{"compound": "SbInF6", "space_group": "R-3, rhombohedral", "method": "r2SCAN meta-GGA", "formation energy [eV/atom]": -2.55}
{"compound": "AlNaSe2", "space_group": "I4/mcm, tetragonal", "method": "r2SCAN meta-GGA", "formation energy [eV/atom]": -1.21}
{"compound": "ordered MgS0.6Te0.4", "space_group": "Imm2, orthorhombic", "method": "PBEsol+D3", "remark": "doubtful: it includes the strain energy of another functional's geometry", "formation energy [eV/atom]": -1.18}
{"compound": "ZnHg3Se2STe", "space_group": "Pm", "method": "r2SCAN meta-GGA", "formation energy [eV/atom]": -0.34}